DFT results

At the ωB97X-D3(BJ) level, the product complex of the gas-phase protolysis InCl2F + HCl → InCl3 + HF (singlet) shows an interatomic distance R(In-F) for the bond cleaved during the reaction of 2.39 Å, an In-F MBO (bond broken on reaction) of 0.21, an interatomic distance R(H-Cl) for the bond cleaved during the reaction of 2.38 Å, a H-Cl MBO (bond broken on reaction) of 0.07, an In–Cl separation for the bond created by the reaction of 2.33 Å and a MBO of the In–Cl bond that forms in the reaction of 0.92.
According to ωB97X-D3(BJ), the gas-phase ligand exchange InCl3 + SiF4 → InCl2F + SiClF3 has a new In–F bond length in the first product of 1.93 Å, a MBO(In–F) for the new bond in the first product of 0.88, an In Hirshfeld charge (first product) of 0.77 e, a length of the new silicon–chlorine bond in the second reaction product of 2.00 Å, a Mayer bond order of the new Si-Cl bond in the second product of 1.28 and a Hirshfeld (stockholder) charge on the second product's Si atom of 0.59 e.
At the ωB97X-D3(BJ) level, the product complex of the gas-phase protolysis InF3 + HBr → InBrF2 + HF (singlet) shows an interatomic distance R(In-F) for the bond cleaved during the reaction of 2.31 Å, an In-F MBO (bond broken on reaction) of 0.28, an interatomic distance R(H-Br) for the bond cleaved during the reaction of 4.05 Å, a H-Br MBO (bond broken on reaction) of 0.00, an In–Br separation for the bond created by the reaction of 2.39 Å and a MBO of the In–Br bond that forms in the reaction of 1.11.